tetragonal Mo2SrO4 [No. 141] | r2SCAN+U | maximum local moment m_max: 1.77 μB | net magnetization: 0.00 T | energy of the lowest non-ferromagnetic order relative to the ferromagnetic state: -42 meV per magnetic atom
hexagonal GaInO3 [No. 194] | derived from HSE06, and from the study of self-trapping (r2SCAN+rVV10, with the carrier's self-interaction removed), with any spin-orbit correction | computed band gap (including any spin-orbit correction) minus the self-trapped hole level depth: 1.84 eV
trigonal Pt2HgS3 [No. 164], neutral sulfur vacancy (V_S), S-rich | r2SCAN+rVV10 | E_f: 2.55 eV
MnCr2O4 [Fd-3m] | HSE06 | E_f: -2.31 eV atom⁻¹
D019 PtCo3 [No. 194] | r2SCAN | bulk modulus K: 230 GPa
orthorhombic Mg3NF3 [No. 47] | HSE06 | E_f: -2.60 eV atom⁻¹
cubic Rh31W [No. 221] | r2SCAN | V/N: 13.8 Å³/atom
(1 1 0) monoclinic HgCu2SiSe3S surface [No. 8] | r2SCAN | surface energy σ: 0.37 J m-2